Computed values

[GLLB-SC] trigonal Cd3Zn3Se5Te in P3m1, no. 156, -0.8% isotropic strain within the (0001) plane: hole mass (harmonic mean over directions) = 0.295 m_e
[LAK] monoclinic Sc2Ge2S7 in C2/m, no. 12: hole mass (harmonic mean over directions) = 0.701 m_e
[DFT-LDA] RbSc2TlSe4 in P-6m2: hole mass (harmonic mean over directions) = 0.474 m_e
[r²SCAN] BaGe3Te4 in Pm, +0.75% biaxial strain in the (100) plane: hole mass (harmonic mean over directions) = 0.394 m_e, energy relative to the unstrained cell = 0.434 meV/atom, mean in-plane stress, positive in tension = 0.290 GPa
[mBJ] orthorhombic CaPb2Te3 in Immm, no. 71: hole mass (harmonic mean over directions) = 0.209 m_e
[r2SCAN+D3(BJ)] monoclinic ordered AlSb0.6As0.4 in C2, no. 5: hole mass (harmonic mean over directions) = 0.275 m_e
[GGA-PBEsol] monoclinic ordered Hf0.25Zr0.75O2 in C2/m, no. 12, in the HfTi3O8 lattice (remark: doubtful: a control may not isolate what it is meant to, or may not be quite as described): hole mass (harmonic mean over directions) = 1.516 m_e
[r²SCAN] tetragonal CsK2InBr4 in I4/mmm, no. 139: hole mass (harmonic mean over directions) = 0.511 m_e